First-principles data

Compound; Space group; Case; Theory; Remark; Mean electron effective mass [electron masses]
Rb2PdO2; Cmc21; -; r2SCAN+D3(BJ); -; 2.27
triclinic Ge4Se7O; P1, No. 1; -; PBEsol; -; 0.56
monoclinic ordered Mg0.75Zn0.25Te; Cm, No. 8; -; TASK; -; 0.26
monoclinic TaMoReSe6; Cm, No. 8; -; rVV10; doubtful; 1.01
monoclinic Cs2Rb4Au6SbAs3; Pm, No. 6; -; r2SCAN; -; 0.29
rhombohedral InGeTe3; R-3, No. 148; isolated sheet, N = 2 layers; r2SCAN+D3(BJ); doubtful; 0.11
AlZrTaO6; P42nm; -; PBEsol; -; 1.10
monoclinic Sb2ScBiSe3Te3; Pm, No. 6; -; rev-vdW-DF2; -; 0.26
rhombohedral MgBi2Te4; R-3m, No. 166; isolated sheet, N = 2 layers; rVV10; -; 0.09
tetragonal YScIn2N4; I-4m2, No. 119; -; WC; -; 0.18
LiTlCl4; C2/m; -; optB86b-vdW; -; 0.54
monoclinic CuZnGaS3; Cm, No. 8; -; r2SCAN+D4; -; 0.19